Simulation summary

Q: What does TASK give for oxygen vacancy near the a-Al$_2$O$_3$/a-InGaZnO$_4$ interface (1.6 Å into the a-InGaZnO$_4$ from interface 2) (remark: one site in one model; a metastable level in HSE06; the glass itself may hold the carrier; includes a wider rearrangement of the stack; the same calculation in HSE06 missed its lab check)?
A: The transition level above valence band of amorphous InGaZnO4 (+1/0) is 1.66 eV.